Simulation summary

Q: What does DFT (r2SCAN) give for InTiNbO5 in Pnma, #62 (nonmagnetic calculation)?
A: The density is 4.87 g/cc and the atomization energy per atom is 6.12 eV/atom.

Task: estimate the DFT (PBEsol) result for CsBa11Th4Au24Zn8 in P6/mmm, #191 (compare: mixture).
Answer: volume calculated with the PBEsol functional 26.00 A^3/atom and PBEsol formation energy -0.582 eV/atom

Task: estimate the DFT (r2SCAN) result for Zr2Fe3Ni in Pmma, #51 (remark: the magnetic order is undecided).
Answer: maximum magnetic moment on an individual atom 2.56 μB, μ_0M_s 0.76 T, magnitude of the spin polarisation P at the Fermi energy 22 % and energy by which FM order is favored over the best competing order 2 meV per magnetic atom

Task: estimate the r2SCAN+U result for Ba2Sr2NiFeMo2O12 in Pmmm, #47.
Answer: density 6.13 g/cc and ΔE vs. competing phases 16 meV atom⁻¹